DFT results

When hexagonal AlNiNd3S7 in P63, hexagonal is calculated with DFT (r2SCAN), the in-plane electron effective mass m*_ab is 6.5 m_0 and the electron effective mass along c is 3.8 m_0.
When monoclinic SiH2Br6 in C2/c, monoclinic is calculated with r2SCAN+rVV10, the effective electron mass at 30° to the ab-plane normal is 0.64 m_0, the electron effective mass along b is 1.3 m_0 and the m_e* at 12° from [10−1] is 1.4 m_0.
We ran r2SCAN+U+rVV10 on orthorhombic CoICl in Pna21, orthorhombic and found that its electron effective mass along c is 2.4 m_0, its electron effective mass along b is 9.9 m_0 and its electron mass parallel to the a-axis is 30 m_0.
We ran DFT (r2SCAN) on monoclinic Pd2LaH3 in Cc, monoclinic and found that its electron effective mass along b is 0.49 m_0, its electron mass 4° off the a-axis is 0.59 m_0 and its effective electron mass at 4° to the ab-plane normal is 1.4 m_0.
We ran DFT (r2SCAN) on Cs2PdCl2F4 in I4/mmm and found that its in-plane electron effective mass m*_ab is 4.2 m_0 and its electron effective mass along c is 0.38 m_0.
When RbSbP2S6 in P21 is calculated with r2SCAN+rVV10, the electron effective mass along b is 1.2 m_0, the electron eff. mass (18° off the (100) normal) is 3.5 m_0 and the electron effective mass at 18° from the c axis is 11 m_0.
When monoclinic Bi2MoO10Te2 in C2/c, monoclinic is calculated with r2SCAN+rVV10, the electron effective mass along b is 1.0 m_0, the effective electron mass at 2° to the ab-plane normal is 1.7 m_0 and the electron mass 2° off the a-axis is 9.6 m_0.
When monoclinic AgLiRbBr3 in P21/m, monoclinic is calculated with r2SCAN+rVV10, the electron effective mass along b is 0.36 m_0, the electron mass parallel to the a-axis is 0.44 m_0 and the m_e* (⊥ ab) is 0.48 m_0.
When Sr3In2(SeO3)6 in R-3c is calculated with DFT (r2SCAN), the in-plane electron effective mass m*_ab is 1.3 m_0 and the electron effective mass along c is 2.5 m_0.
We ran DFT (r2SCAN) on alpha-Li3N and found that its in-plane electron effective mass m*_ab is 0.38 m_0 and its electron effective mass along c is 0.33 m_0.
When monoclinic K2CN2 in C2/m, monoclinic is calculated with DFT (r2SCAN), the effective electron mass at 35° to the ab-plane normal is 0.61 m_0, the electron effective mass along b is 0.76 m_0 and the electron mass 35° off the a-axis is 0.79 m_0.
We ran DFT (r2SCAN) on orthorhombic perovskite RhTbO3 and found that its electron mass parallel to the a-axis is 1.8 m_0 and its electron effective mass along c is 2.0 m_0.
We ran r2SCAN+U+rVV10 on triclinic (NH4)2Mn(H2P2O7)2·2H2O in P-1, triclinic and found that its m_e* at 14° from [011] is 0.50 m_0, its electron eff. mass (20° off the (100) normal) is 0.51 m_0 and its m_e* at 24° from [1−11] is 0.53 m_0.
When BaPb2MnBr8 in P2/m is calculated with r2SCAN+U+rVV10, the electron effective mass along b is 0.41 m_0, the electron effective mass along c is 0.95 m_0 and the conduction-band effective mass along the bc-plane normal is 3.3 m_0.
We ran r2SCAN+rVV10 on triclinic C13H17ClN2O3S in P-1, triclinic and found that its electron mass 15° off the a-axis is 8.6 m_0 and its m_e* at 18° from [110] is 15 m_0.
When Co3Mn3Ti2O16 in Cm is calculated with r2SCAN+U, the electron effective mass along b is 7.1 m_0.